Computed values

Compound & Symmetry & System & Method & Remark & Result \\
\hline
Ge$_{3}$As$_{2}$Te$_{6}$ & Cm & - & rev-vdW-DF2 & - & E$_{compound}$ − E$_{competing}$ phases 4 meV per atom \\
(0001)-oriented YNi$_{4}$In$_{3}$O$_{14}$ surface & R-3m & without spin polarization & r²SCAN+U & may be polar & γ$_{surf}$ 1.47 J m-2 \\
CaScO(BO$_{3}$) & Pnma & - & r2SCAN meta-GGA & - & total magnetic moment per atom 0.00 Bohr magnetons per atom \\
LiAuAl$_{2}$ & Fm-3m & - & r2SCAN meta-GGA & - & crystallographic density D$_{x}$ 7.19 g/cm³; E$_{compound}$ − E$_{competing}$ phases 95 meV per atom; E$_{coh}$ per atom 3.43 eV per atom; density of states at the Fermi level 0.17 per eV per atom \\
Li$_{2}$Cu$_{5}$Zn$_{5}$ & Pmm2 & - & r2SCAN meta-GGA & - & average volume per atom 12.4 Å³ per atom \\
BaSn7S8 & Cm & temperature: 300 & Boltzmann equation in r²SCAN+rVV10 & - & lattice thermal conductivity (κ$_{xx}$ + κ$_{yy}$ + κ$_{zz}$)/3 at room temperature (r2SCAN, BTE) 1.14 W m-1 K-1; 300 K lattice thermal conductivity (LTC) in the lowest-κ direction from r2SCAN Boltzmann transport calculations 0.77 W m-1 K-1; lattice thermal conductivity anisotropy ratio κ$_{max}$/κ$_{min}$ at room temperature (BTE, r2SCAN) 2.02; average phonon broadening relative to mode frequency at room temperature from the BTE with the r2SCAN functional 3.60 %; coherence fraction κ$_{C}$/(κ$_{P}$ + κ$_{C}$) at room temperature from r2SCAN BTE calculations 17.56 % \\
Al$_{4}$SnSb$_{2}$Se & I-42m & temperature: 300 & Boltzmann equation in PET-MAD, on a structure that the potential relaxed and DFT didn't & - & MLIP-BTE ⟨κ$_{lat}$⟩ at room temperature 21.42 W m-1 K-1; lattice thermal conductivity along the most conductive direction at room temperature from the Boltzmann transport equation with a machine-learned potential 22.09 W m-1 K-1; lattice thermal conductivity along the least conductive direction at room temperature (BTE, machine-learned potential) 20.09 W m-1 K-1; lattice thermal conductivity anisotropy ratio κ$_{max}$/κ$_{min}$ at room temperature (BTE, machine-learned potential) 1.10; average lattice thermal conductivity without isotope scattering at room temperature from the Boltzmann transport equation with a machine-learned interatomic potential 22.16 W m-1 K-1; mean frequency-normalised phonon linewidth at room temperature from MLIP-based Boltzmann transport 0.41 % \\
(110)-oriented Pt$_{2}$HgSb surface & Pbcm & - & r2SCAN meta-GGA & - & γ$_{surf}$ 0.85 J m-2 \\
Mg2CdTe3 & Imm2 & - & HSE06 hybrid DFT & - & theoretical minimum direct band gap 2.69 eV \\
cubic perovskite LaAlO$_{3}$ & - & - & Meep, on r²SCAN with the gap of HSE06 & - & wire grid polarizer contrast ratio at 193 nm 13.6 dB; WGP transmittance at 193 nm 26 % \\
hexagonal GeSe & - & - & r²SCAN+rVV10 & - & modulus of rigidity (G) 22 GPa; Young's modulus 55 GPa \\
AlMoF$_{6}$ & R32 & - & r²SCAN+U+rVV10 & - & total magnetic moment per atom 0.00 Bohr magnetons per atom \\